Simulation summary

Formula & Symmetry & System & Functional & Result \\
\hline
orthorhombic Zr$_{2}$MgAl & Cmmm & lattice fixed to that of Zr$_{2}$ZnAl & DFT-PBEsol & average DOS within approximately ±0.2 eV of the Fermi level 0.805 states/eV per atom; free-carrier plasma energy averaged over all directions 4.210 eV; (ρλ)_avg over directions 11.62 10⁻¹⁶ Ω m² \\
ε-FeSi-type NiSi & - & (001) plane strained biaxially by -3% & DFT-HSE06 & average DOS within approximately ±0.2 eV of the Fermi level 0.171 states/eV per atom; strain energy E$_{s}$ 7.395 meV per atom; average in-plane stress (tensile positive) -4.668 GPa \\
NbCo2Cu & Fm-3m & +1.5% biaxial strain in the (001) plane & DFT (LDA) & average DOS within approximately ±0.2 eV of the Fermi level 0.362 states/eV per atom; mean carrier speed at the Fermi energy 3.689 10⁵ m/s; strain energy E$_{s}$ 1.577 meV per atom; average in-plane stress (tensile positive) 2.028 GPa \\
Sc2AsS & P63/mmc & - & SCAN & average DOS within approximately ±0.2 eV of the Fermi level 0.448 states/eV per atom \\
tetragonal InSe & I4/mmm & - & DFT (LDA) & average DOS within approximately ±0.2 eV of the Fermi level 0.304 states/eV per atom; mean carrier speed at the Fermi energy 3.859 10⁵ m/s \\
cubic LaZn & Pm$\bar{3}$m & lattice fixed to that of LuZn & DFT-HSE06 & average DOS within approximately ±0.2 eV of the Fermi level 0.671 states/eV per atom; mean carrier speed at the Fermi energy 6.261 10⁵ m/s \\
tetragonal AgPt & P4/nmm & - & DFT-HSE06 & average DOS within approximately ±0.2 eV of the Fermi level 0.432 states/eV per atom; mean carrier speed at the Fermi energy 7.874 10⁵ m/s \\
tetragonal Sr$_{4}$CoAu & P4/mmm & - & rev-vdW-DF2 & average DOS within approximately ±0.2 eV of the Fermi level 0.736 states/eV per atom; spin polarisation in the vicinity of the Fermi level -41.48 %; largest on-site spin moment 0.241 μ_B \\
rhombohedral Ge$_{3}$N$_{2}$ & R$\bar{3}$m & - & DFT-HSE06 & average DOS within approximately ±0.2 eV of the Fermi level 0.206 states/eV per atom \\
CaLiZrIn & F-43m & - & DFT-HSE06 & average DOS within approximately ±0.2 eV of the Fermi level 0.563 states/eV per atom; mean carrier speed at the Fermi energy 2.754 10⁵ m/s; Voigt–Reuss–Hill shear modulus 33.03 GPa; E$_{Hill}$ 81.81 GPa; C$_{11}$ 80.45 GPa; C$_{12}$ 37.98 GPa \\
tetragonal CoNi$_{5}$ & P4/mmm & +0.8% uniaxial strain parallel to [110] & mBEEF & average DOS within approximately ±0.2 eV of the Fermi level 1.006 states/eV per atom; spin polarisation in the vicinity of the Fermi level -74.14 %; largest on-site spin moment 1.955 μ_B \\
Ca2LaY & P4mm & - & WC & average DOS within approximately ±0.2 eV of the Fermi level 1.425 states/eV per atom; mean carrier speed at the Fermi energy 1.735 10⁵ m/s \\